First-principles data

Compound  Space group  Case  Functional  Result
trigonal CsScMnI6  P312  -  r2SCAN meta-GGA  mean electron effective mass 1.83 m_e
orthorhombic InBPAs  Pmn2_1  -  SCAN  volume 18.8 Å³/atom
C2H3N  P21/c  at 3 GPa  DFT-LDA  hole mass (harmonic mean over directions) 1.913 m_e
tetragonal HfZr2Pt4Bi4  I-42m  -  HSE06 hybrid DFT  calculated band gap 0.60 eV